DFT results

monoclinic Cu3KRb2Cl6 [C2/m] was studied in HSE06 (remark: doubtful: it includes the strain energy of another functional's geometry), where its energy of mixing from KCuCl2 and RbCuCl2 in the R-3m structure equals 0.547 meV/atom.